crystal & case & functional & remark & initial-state energy on the reaction path, measured from the bare neutral site and isolated NH$_3$ [eV] & E$_{FS}$ relative to neutral site + NH$_3$(g) [eV] \\
\hline
O vacancy in the near-interface region of SiO$_2$ on strained Si$_{0.75}$Ge$_{0.25}$(001) (matched to Si) & 0.9 Å into the Si0.75Ge0.25 from interface 1, total charge 0, reaction: among the atoms of Si-Si + NH3, a step that breaks N-H and forms Si-H & DFT (r2SCAN) & one path at one site in one model; not checked against measurements & -0.31 & -0.72 \\